Simulation summary

Task: estimate the r2SCAN result for the (221) surface of Ni2Mg3 (space group P4_132, No. 213) (NSP calculation).
Answer: E_surf 1.1 J m-2

Task: estimate the r2SCAN result for Al3Si (space group Pm-3m, No. 221).
Answer: V/N 15 Å³/atom

Q: What does r²SCAN+rVV10 give for Pd9Se (space group P4/nmm, No. 129)?
A: The V/N is 16 Å³/atom.

Q: What does r2SCAN give for a neutral vacancy on the Mn sublattice (V(Mn)) in Fe2MnMg2H10 (space group P1, No. 1) (Mn-rich conditions)?
A: The E_form is 1.5 eV.

Q: What does r2SCAN give for ZnFe3C (space group R-3m, No. 166)?
A: The G is 93 GPa and the modulus of elasticity is 234 GPa.

Task: estimate the r²SCAN+rVV10 result for a neutral vacancy on the Te sublattice (V(Te)) in AlZnMgAgTe4 (space group I-4, No. 82) (Te-rich conditions).
Answer: E_form 3.0 eV

Task: estimate the r²SCAN+U result for Ru8Ag8O27 (space group P-4m2, No. 115).
Answer: bulk modulus 149 GPa

Task: estimate the r2SCAN result for Lu3Ga5O12 (space group Ia-3d).
Answer: net magnetic moment μ 0.0 μB per atom

Q: What does r2SCAN give for the (010) surface of W8Nb2TiCsSi22N44 (space group Pm, No. 6)?
A: The work function Φ is 3.4 eV.

Task: estimate the G0W0@r²SCAN (with r²SCAN's spin-orbit coupling added) result for Cs2O2 (space group Immm, No. 71).
Answer: calculated E_g^dir (G0W0+SOC) 4.00 eV and calculated E_g,dir − E_g (G0W0+SOC) 0.05 eV

Q: What does r2SCAN give for Ni2RuPt4Ag2 (space group P-3m1) (remark: the magnetic order is undecided)?
A: The net magnetic moment μ is 0.3 μB per atom.

Task: estimate the r2SCAN result for Re2MgN4 (space group Pbcn, No. 60).
Answer: bulk modulus 200 GPa